Simulation summary

DD-RSH-CAM run on indium antimonide InSb, vanadium substitutional on indium finished: distance between V and its nearest neighbor Sb in the 0 charge state = 2.75 Å, V displacement from the ideal lattice site, charge state 0 = 0.17 Å, distance between V and its nearest neighbor Sb in the -1 charge state = 2.75 Å, V displacement from the ideal lattice site, charge state -1 = 0.09 Å